Computed values

CoC4N2H4I2 (Cmmm, no. 65) by HISS => net spin moment 0.1 μB per atom
Fe1 Ir3 (Cmcm, no. 63), (001)-plane biaxial strain: +2%, cell clamped out of plane by DFT (r2SCAN) => net spin moment 0.0 μB per atom
Co2 Ni5 Ru2 (C2/m, no. 12) by DFT (r2SCAN) => net spin moment 0.9 μB per atom
Cu1 Ni6 Pt1 (P4/mmm, no. 123) by DFT (r2SCAN) => net spin moment 0.6 μB per atom
Ni1 Rh3 (R-3m, no. 166), at the lattice parameters of Co3Ni by DFT-LDA => net spin moment 0.0 μB per atom
Li4 O8 Ti1 V3 (P-1, no. 2) by DFT (r2SCAN) => net spin moment 0.2 μB per atom
Co4 Ge2 Ni1 (R-3m, no. 166), +1.5% equibiaxial strain in (0001) by DFT (PBEsol) => net spin moment 0.3 μB per atom
dhcp Co (P63/mmc), spins ferromagnetic by rMS-RPBEl => net spin moment 1.7 μB per atom; vs experiment: Co (phase not stated): saturation moment per atom = 1.72 μB (saturation, low temperature)
F3 Ga1 V1 (Pm-3m, no. 221) by r²SCAN+rVV10 => net spin moment 0.0 μB per atom
Mn1 Ru5 Sn6 (C2/m, no. 12) by HISS => net spin moment 0.6 μB per atom
Co1 Mn1 O6 Sb2 (C2/c, no. 15) by PBE+U => net spin moment 0.6 μB per atom
Co1 Mo5 Ti2 (Pmmm, no. 47), +3% [100] uniaxial strain, lateral dimensions fixed by DFT (PBEsol) => net spin moment 0.1 μB per atom
Ba1 F6 Os1 (R-3m, no. 166), pressure: 10 GPa by B3LYP => net spin moment 0.2 μB per atom
CrMo2C2 (R-3m) by DFT (PBEsol) => net spin moment 0.2 μB per atom
Al3 Hf2 Mn4 (P-3m1, no. 164), at the lattice parameters of Ti2Mn4Al3 by DFT-LDA => net spin moment 0.3 μB per atom
Mn2FePtNi8 (Cm) by HISS => net spin moment 1.4 μB per atom
Fe1 Lu1 Si1 (I4/mmm, no. 139) by DFT (r2SCAN) (remark: doubtful: it relaxed to a cell whose proportions differ from the given one's by over 8%) => net spin moment 0.7 μB per atom
Ge1 O4 V1 (Cmmm, no. 65) by DFT (PBEsol) => net spin moment 0.2 μB per atom
Al2 Co3 Ni1 (Cm, no. 8), +1.6% equibiaxial strain in (100) by optB88-vdW => net spin moment 0.4 μB per atom
As2 Cu1 O6 Pt1 (R3, no. 146) by DFT (r2SCAN) => net spin moment 0.1 μB per atom
Cu2 Mn1 O6 S1 (R3, no. 146) by AM05 (remark: doubtful) => net spin moment 0.3 μB per atom
Fe3 Pd4 Si1 (I4/mmm, no. 139) by AM05 (remark: not the ground state) => net spin moment 0.0 μB per atom
Ag2 Cu1 Fe1 O4 (P2/m, no. 10), sheared by +6.75% between the [010] and [001] axes by hybrid DFT (HSE06) (remark: doubtful) => net spin moment 0.1 μB per atom
Co2 In3 Ni1 (P4/mmm, no. 123) by PBEsol+SOC => net spin moment 0.2 μB per atom
Co2 Ni1 Ru1 (Cm, no. 8), sheared by +2.25% between the [100] and [010] axes by BLYP => net spin moment 0.7 μB per atom
Cr1 Mo1 N2 (Cm, no. 8) by DFT (PBEsol) => net spin moment 0.0 μB per atom
Cr1 Ni3 (Pmmm, no. 47), +1% equibiaxial strain in (001) by optB86b-vdW => net spin moment 0.0 μB per atom
Ba2 Hg1 O6 Ru1 (Fm-3m, no. 225) by vdW-DF2 => net spin moment 0.2 μB per atom
Au1 Ce1 Ge1 (P6_3mc, no. 186), -2.4% equibiaxial strain in (11-20) by DFT (PBEsol) => net spin moment 0.3 μB per atom
Ba1 Bi2 Mn1 O8 (C2/m, no. 12) by vdW-DF-cx => net spin moment 0.2 μB per atom
Fe1 Mn1 (Cmmm, no. 65), +2.4% equibiaxial strain in (010) by HSE12s (remark: doubtful: the run may have ended in a false, metastable or unconverged electronic or spin state) => net spin moment 3.0 μB per atom
Ba1 Ge2 Mn2 (I4/mmm, no. 139) by WC => net spin moment 0.9 μB per atom